| Compound | Symmetry | System | Method | v_F (Fermi-surface average) [×10⁵ m/s] |
|---|---|---|---|---|
| fcc YH2 | - | after r2SCAN structural relaxation | PBEsol | 6.42 |
| Pb4Pt | P4/nbm, #125 | after r2SCAN structural relaxation | LAK | 7.24 |
| NiZr2As2 | P63/mmc, #194 | after r2SCAN structural relaxation | r2SCAN | 4.99 |
| monoclinic Ni4B3 | - | r2SCAN-optimized geometry with lattice parameters b < a < c | r2SCAN | 3.02 |
| zeta′-SnAu5 | - | after r2SCAN structural relaxation | HSE06 | 12.3 |
| Heusler InCu2Lu | - | after r2SCAN structural relaxation | LAK | 7.79 |
| NiMoP8 | P-31c, #163 | after r2SCAN structural relaxation | PBEsol | 2.84 |
| SrCd2Ge2 | I4/mmm | r2SCAN structure | HSE06 | 6.90 |
| Nb3SnS6 | P63/mcm, #193 | after r2SCAN structural relaxation | LAK | 3.85 |
| InNi2Sc2 | P4/mbm, #127 | after r2SCAN structural relaxation | HSE06 | 5.94 |
| YPd2Si2 | I4/mmm | r2SCAN structure | HSE06 | 8.28 |
| Al5La4Br2 | Cmmm, #65 | relaxed using the r2SCAN functional, c the shortest axis and b the longest | LAK | 3.41 |